Computed values

According to r²SCAN+rVV10, the (001) face of strontium zirconate in No. 63 (remark: from the mean of two faces 1.5 eV apart; about 1.3 eV more on a face of like energy; the crystal distorts in a learned potential) has a semilocal electron affinity of 1.02 eV and a semilocal ionisation energy of 5.13 eV. At the r²SCAN+rVV10 level, the (010) face of K$_{2}$ZnTe$_{2}$ in No. 72 shows a semilocal electron affinity of 1.75 eV and a semilocal ionisation energy of 4.05 eV. According to r²SCAN+rVV10, the (110) surface of Zn4TeS3 in P-43m has a semilocal electron affinity of 4.21 eV and a semilocal ionisation energy of 5.90 eV. At the r²SCAN+rVV10 level, the (0001) face of InSiS$_{3}$ in No. 162 shows a semilocal electron affinity of 4.76 eV and a semilocal ionisation energy of 6.38 eV.